| Compound | Space group | Case | Theory | Remark | Result |
|---|---|---|---|---|---|
| BaSrS2 | R-3m | gap: HSE06, wavelength: 589, thickness: 500 | r2SCAN with independent particles and HSE06's gap, where absorption reaches 1 per μm | by direct transitions alone, 0.33 eV above the indirect gap | threshold energy hν for an absorption coefficient of 1 per micron 3.55 eV |
| MgSiF6 | R-3 | - | r²SCAN | - | electron large-polaron effective mass 1.076 m_0; electron Fröhlich coupling constant α 3.05; binding energy of the large electron polaron 245.6 meV; Fröhlich hole–LO-phonon coupling constant α 12.50; average energy of the polar LO modes 77 meV; high-frequency relative permittivity used in polaron modelling 1.89 |
| Li4ScTeBr5 | C2/m | - | HSE | without LO-TO splitting | highest Γ-point phonon frequency 311 1/cm |
| NaAl2Se3I | Cm | - | r2SCAN+rVV10 | - | cell volume per atom 29.3 A^3/atom |
| WTcSb | F-43m | - | r2SCAN, Reuss's bound at 300 K | - | BR (300 K, r2SCAN) 199 GPa |
| SrSiTeO6 | P312 | - | r²SCAN | - | ρ_calc 4.88 g/cm3; formation energy with respect to competing phases 9 meV per atom; cohesive energy of the solid 5.17 eV per atom |
| LiInI | I4/mmm | - | r2SCAN+rVV10 | - | formation energy per atom -0.85 eV per atom |
| KBe2Sb2 | I4/mmm | - | r2SCAN+rVV10 | - | net magnetic moment μ 0.00 Bohr magnetons per atom |
| Li2ZnGe3 | Pna21 | - | r²SCAN | - | cell volume per atom 16.9 A^3/atom |
| KSrNb2O6 | P4/mmm | - | r²SCAN | - | ρ_calc 5.24 g/cm3; formation energy with respect to competing phases -19 meV per atom; cohesive energy of the solid 6.24 eV per atom; density of states at the Fermi level 0.19 per eV per atom |
| MgS | F-43m | temperature: 300 | Boltzmann equation in r2SCAN+rVV10 | - | mean phonon thermal conductivity κph at 300 K calculated using r2SCAN with van der Waals corrections 42.0 W/(m K); lowest principal lattice thermal conductivity at 300 K from the phonon Boltzmann equation with r2SCAN force constants 42.04 W/(m K); κL anisotropy (max/min) at 300 K from the r²SCAN phonon BTE 1.00; mean relative phonon linewidth at 300 K (BTE, r2SCAN) 0.7 %; relative coherence contribution to the lattice thermal conductivity at 300 K (BTE, r2SCAN) 0.0 % |
| Ga4P4Se3S13 | P1 | - | r²SCAN | - | r2SCAN-calculated ε_inf 5.61 |